Calculated properties

[r²SCAN on r²SCAN+rVV10 geometries] a free-standing (101) film of 5 cation layers cut from tetragonal (P42/nmc) HfO2, indexed on a 3.6 × 3.6 × 5.2 Å cell, with 3 NH3 taken up on each face per 45 Å² cell (remark: not checked against measurements; it may have no barrier to the lower form; only metastable): surface energy (mean of both faces, relative to the crystal and free NH3 at 0 K) = 0.30 J/m2, energy relative to the bulk monoclinic (P21/c) phase and free NH3 at 0 K = 230.7 meV per cation, energy change from the bare film (per NH3 taken up, negative if favorable) = -0.946 eV
[ωB97M-V//ωB97X-D3(BJ)] gas-phase dissociative ionization e⁻ + Hdmae → (CH3)2NCH2CH2⁺ (rearranged) + OH + 2 e⁻, parent molecule: 2-dimethylaminoethanol: thermochemical threshold energy at 0 K = 8.73 eV
[hybrid DFT (HSE06)] O-site N in amorphous In-Zn mixed oxide ([In]:[Zn] = 1:3), at an O site originally bonded to Zn at 1.93 Å, Zn at 2.02 Å, Zn at 2.03 Å, In at 2.11 Å (remark: a learned potential made the glass; not checked against measurements, and a related check on crystals missed; one site in one model): transition level above valence band (+1/-1) = 1.40 eV
[r²SCAN ΔSCF on r²SCAN+rVV10 geometries] (0001) face of beta-Si3N4 bearing 6.0 NH2 and 6.0 NH species per square nanometre, Hf atom (in H6HfN3; bonded to 3 N, and to 2 N of the surface) of the adsorbed product of the step N-Hf(NH2)2(NEtMe)* + NH3 → N-Hf(NH2)3* + HNEtMe (earlier: Hf(NEtMe)4 binds at N-H and loses NEtMe as HNEtMe, then NH3 replaces the grafted group's NEtMe with NH2, releasing HNEtMe (twice)), coverage 0.67 per nm² (remark: its lab check passed, but had no case like this; its calibration, in a metal, may not carry over; the product may have lower forms; less sure for a transition metal in a compound): core-level Hf 4f7/2 binding energy (from the vacuum level of the adsorbate-free surface, calibrated to one measured line) = 19.49 eV